Calculated properties

Compound & Space group & Method & Energy to give off O2 [eV per molecule] & Mass that the first step gives off as O2 [%] \\
\hline
BiK₂O₆Pa & Fm3̄m & DFT (r2SCAN) & 1.41 & 2.6 \\